Simulation summary

Task: estimate the PBEsol result for the hafnium niobium arsenide Hf$_2$NbAs (P4/mmm, no. 123).
Answer: Θ$_D$ (elastic) 318.5 K

Task: estimate the r2SCAN result for the scandium gallium nitride Sc$_5$Ga$_3$N$_8$ (P4mm, no. 99).
Answer: volume per atom 10.7 Å³/atom

Task: estimate the GAM result for the cesium oxide CsO (Cmce, no. 64) (uniaxially strained by +2.25% along [010]).
Answer: E(ε) − E(0) 1.056 meV/atom and uniaxial tensile stress (negative in compression) 0.604 GPa

Q: What does MS0 give for the sodium lithium molybdenum fluoride Na$_2$LiMoF$_6$ (Fm-3m, no. 225)?
A: The formation energy from the elements is -2.61 eV/atom.

Task: estimate the PBEsol result for SnGe4Se4Te (R3m) (-1.5% biaxial strain in the (0001) plane) (remark: doubtful: it relaxed to a cell whose proportions differ from the given one's by over 8%).
Answer: volume per atom 23.3 Å³/atom

Q: What does SevenNet-l3i5 (machine-learned potential) give for the Ti-Ru-Al compound TiRuAl$_4$ (Cmmm, no. 65)?
A: The softest optical mode frequency at q = 0 (negative if unstable) is 78.32 cm^-1.

Task: estimate the r2SCAN result for Ga$_3$BN$_2$As$_2$ (Cm, no. 8).
Answer: formation energy from the elements -0.22 eV/atom

Task: estimate the r2SCAN result for the potassium thallium oxide KTlO$_2$ (R3m, no. 160).
Answer: calculated minimum direct band gap 1.340 eV

Q: What does PBEsol give for the Hf-Ti-V-Mn compound Hf$_2$TiV$_6$Mn$_3$ (Immm, no. 71)?
A: The volume per atom is 13.7 Å³/atom.

Q: What does LDA give for Pt$_2$Ge$_2$TeS (P2$_1$, no. 4) (at p = 20 GPa)?
A: The volume per atom is 16.6 Å³/atom.

Q: What does PBEsol give for the scandium rhodium copper boride Sc$_2$Rh$_4$Cu$_2$B (I4/mmm, no. 139) (remark: without LO-TO splitting)?
A: The maximum zone-center phonon frequency (no LO-TO splitting) is 623 cm^-1.

Q: What does MACE-MPA-0 (machine-learned potential) give for the barium beryllium antimonide BaBe$_2$Sb$_2$ (I4/mmm, no. 139)?
A: The softest optical mode frequency at q = 0 (negative if unstable) is 43.20 cm^-1.